H-containing amorphous SiOCN (11 at.% H, simulated as Si40O40N18C10H14), reaction Si-C + NH3 → Si-NH2 + H-C of one molecule with one Si-C bond, at one 1.89 Å bond picked for a low transition state, with the attacked Si bonded to 2 O, 1 N and 1 C, and the leaving C to 2 H and 2 Si at angles of 101°, 111° and 118° to the bond, in the product by r²SCAN+rVV10 (remark: the glass is a bond-switching model) => interatomic distance from the attacked Si center to the leaving-group C 3.51 Å, distance between the attacked Si and the N of the molecule 1.71 Å, r(N_mol···H_transferred) 2.50 Å, distance between the leaving C and the transferred H 1.08 Å
amorphous silicon oxycarbide with 9% C and no H (modelled as Si42C10O64), reaction Si-C + H2O → Si-OH + H-C of one molecule with one Si-C bond, at one 1.98 Å bond picked for a low product, with the attacked Si bonded to 3 O and 1 C, and the leaving C to 4 Si at angles of 108°, 108° and 120° to the bond, at the transition state by r²SCAN+rVV10 (remark: the glass is a bond-switching model; the highest of 3 saddles; a higher saddle may lie on the way) => interatomic distance from the attacked Si center to the leaving-group C 2.78 Å, distance between the attacked Si and the O of the molecule 1.77 Å, r(O_mol···H_transferred) 1.02 Å, distance between the leaving C and the transferred H 2.55 Å
organosilicate glass (SiCOH) with CH3/Si = 2/3 (Si27C18O45H54 model), reaction Si-CH3 + HCl → Si-Cl + CH4 of one molecule with one Si-CH3 bond, at one 1.85 Å bond picked for a low product, with the attacked Si bonded to 3 O and 1 C, and the leaving C to 3 H and 1 Si at angles of 111°, 111° and 111° to the bond, with the molecule beside it, before it reacts by r²SCAN+rVV10 (remark: the glass is a bond-switching model) => interatomic distance from the attacked Si center to the leaving-group C 1.84 Å, distance between the attacked Si and the Cl of the molecule 4.21 Å, r(Cl_mol···H_transferred) 1.31 Å, distance between the leaving C and the transferred H 3.57 Å
amorphous SiC:H dielectric whose H atomic fraction is 42% (represented by Si40C44H60), reaction Si-CH3 + HF → Si-F + CH4 of one molecule with one Si-CH3 bond, at one 1.88 Å bond picked for a low transition state, with the attacked Si bonded to 2 C and 2 Si, and the leaving C to 3 H and 1 Si at angles of 108°, 109° and 114° to the bond, with the molecule beside it, before it reacts by r²SCAN+rVV10 (remark: the glass is a bond-switching model) => interatomic distance from the attacked Si center to the leaving-group C 1.88 Å, distance between the attacked Si and the F of the molecule 4.15 Å, r(F_mol···H_transferred) 0.96 Å, distance between the leaving C and the transferred H 3.75 Å
a-SiCN:H (39 at.% H, Si36N22C28H54), reaction Si-C + NH3 → Si-NH2 + H-C of one molecule with one Si-C bond, after reaction at a single typical site (originally: bond length 1.9 Å, attacked Si with 1 N and 3 C neighbors, departing C with 1 H and 3 Si at 104°, 110° and 121° to the bond) by r²SCAN+rVV10 (remark: the glass is a bond-switching model) => interatomic distance from the attacked Si center to the leaving-group C 2.78 Å, distance between the attacked Si and the N of the molecule 1.73 Å, r(N_mol···H_transferred) 2.63 Å, distance between the leaving C and the transferred H 1.10 Å
a-SiCN:H (21 at.% H, Si46N32C26H28), reaction Si-C + H2O → Si-OH + H-C of one molecule with one Si-C bond, at one 1.92 Å bond picked as typical, with the attacked Si bonded to 1 H, 1 N and 2 C, and the leaving C to 4 Si at angles of 97°, 111° and 119° to the bond, in the product by r²SCAN+rVV10 (remark: the glass is a bond-switching model) => interatomic distance from the attacked Si center to the leaving-group C 3.13 Å, distance between the attacked Si and the O of the molecule 1.60 Å, r(O_mol···H_transferred) 2.66 Å, distance between the leaving C and the transferred H 1.09 Å
OSG network (SiCOH) of composition Si22C22O33H66 with as many CH3 groups as silicon atoms, reaction Si-CH3 + HF → Si-F + CH4 of one molecule with one Si-CH3 bond, at one 1.85 Å bond picked for a low product, with the attacked Si bonded to 3 O and 1 C, and the leaving C to 3 H and 1 Si at angles of 110°, 110° and 113° to the bond, with the molecule beside it, before it reacts by r²SCAN+rVV10 (remark: the glass is a bond-switching model) => interatomic distance from the attacked Si center to the leaving-group C 1.84 Å, distance between the attacked Si and the F of the molecule 3.32 Å, r(F_mol···H_transferred) 0.96 Å, distance between the leaving C and the transferred H 3.19 Å
H-containing amorphous SiBCN (8 at.% H, simulated as Si28B24N54C8H10), reaction Si-C + NH3 → Si-NH2 + H-C of one molecule with one Si-C bond, after reaction at a single typical site (originally: bond length 1.82 Å, attacked Si with 3 N and 1 C neighbors, departing C with 2 B and 2 Si at 104°, 111° and 119° to the bond) by r²SCAN+rVV10 (remark: the glass is a bond-switching model; other bonds change too) => interatomic distance from the attacked Si center to the leaving-group C 3.01 Å, distance between the attacked Si and the N of the molecule 1.73 Å, r(N_mol···H_transferred) 1.92 Å, distance between the leaving C and the transferred H 1.07 Å